DFT results

β-acetonitrile (C2H3N) (No. 36) (external pressure of 6 GPa) was studied in HSE06+D3, where its mean electron effective mass equals 0.86 m_e. Al2TeO6 (No. 162) (+3% (11-20) biaxial strain, out-of-plane dimension fixed) was studied in LDA, where its mean electron effective mass equals 0.27 m_e. Rb2Cu2STe (No. 38) was studied in r2SCAN, where its mean electron effective mass equals 0.37 m_e. Within r2SCAN+rVV10, FeC4O4 (No. 72) (fixed RuC4O4 cell) (remark: doubtful) is found to have a mean electron effective mass of 8.58 m_e. KSbF6 (No. 225) was studied in PBEsol, where its mean electron effective mass equals 1.11 m_e. Within r2SCAN+rVV10, Li2Si3O7 (No. 57) (under uniaxial strain of -1.6% in the [100] direction) is found to have a mean electron effective mass of 0.54 m_e. Within HSE06, AlNF (No. 12) (fixed InNF cell) is found to have a mean electron effective mass of 0.62 m_e. orthorhombic perovskite SrZrO3 (No. 62) was studied in PBEsol, where its mean electron effective mass equals 0.68 m_e. Within r2SCAN, Rb2Pb2AsP (No. 160) is found to have a mean electron effective mass of 0.30 m_e. Within r2SCAN, LaY3Ge2Mo2O16 (No. 5) (+3% isotropic strain within the (010) plane) (remark: doubtful) is found to have a mean electron effective mass of 2.89 m_e. SrY2F8 (No. 123) was studied in mBEEF, where its mean electron effective mass equals 0.77 m_e. Rb4K8SbAsBi2 (No. 44) (external pressure of 4 GPa) was studied in PBEsol, where its mean electron effective mass equals 0.13 m_e. C12H30I4N2 (No. 12) (external pressure of 1.5 GPa) was studied in WC, where its mean electron effective mass equals 1.56 m_e. Within PBEsol, Zn4S2SeTe (No. 6) (-2.4% isotropic strain within the (001) plane) is found to have a mean electron effective mass of 0.16 m_e. C4H8N3O4P (No. 1) (external pressure of 3 GPa) was studied in rVV10 (remark: doubtful), where its mean electron effective mass equals 2.22 m_e. C17H22B10 (No. 2) (external pressure of 1.5 GPa) was studied in PBEsol+D3(BJ), where its mean electron effective mass equals 3.75 m_e.